Computed values

Sr2Sb2O4BrCl (P-1), (2,2) superlattice by DFT (r2SCAN) => cell volume per atom 22.0 Å³ per atom
Ag2Sb2TeSe (P21/c), (2,2) superlattice by DFT (r2SCAN) => cell volume per atom 31.3 Å³ per atom